First-principles data

crystal, space group, system, theory, remark, defect formation enthalpy ΔHf [eV]
Al6YLa, #187, "neutral aluminum self-interstitial, 48-atom host supercell, chemical potentials taken from the elemental phases", PBE, doubtful: it includes the strain energy of another functional's geometry, 2.28
LuRbS2, #166, "neutral rubidium self-interstitial, 28-atom host supercell, chemical potentials taken from the elemental phases", PBE, -, 3.34
As2S3, C2/m, "neutral As vacancy (6-fold site), 30-atom cell, As-rich", LAK, doubtful: it includes the strain energy of another functional's geometry, 1.17
GeSi5N8, #166, "neutral silicon vacancy defect (4-fold site), 28-atom host supercell, chemical potentials taken from the elemental phases", AM05, doubtful: it includes the strain energy of another functional's geometry, 10.00
Zr2SSe3, #8, "neutral antisite selenium on the sulfur sublattice, 36-atom host supercell, chemical potentials taken from the elemental phases", r²SCAN+D3(BJ), -, 0.43
Ir3RhO8, #65, "neutral antisite rhodium on the iridium sublattice (site 2 of 2), 24-atom host supercell, chemical potentials taken from the elemental phases", LDA, doubtful, -0.07
hP12-WB2, -, "neutral tungsten vacancy defect, in the boron-rich limit, using a cell of 48 atoms", r²SCAN, -, 0.95
W3NbS7Se, #156, "neutral antisite selenium on the sulfur sublattice (site 2 of 7), 36-atom host supercell, chemical potentials taken from the elemental phases", PET-OMat-S (machine-learned potential), doubtful: it includes the strain energy of another functional's geometry, 0.43